First-principles data

At the DFT-LDA level, NiAs-type FeTe ([0001] axis strained by +1%, remaining dimensions unchanged) shows a net magnetic moment μ of 1.00 μ_B/atom.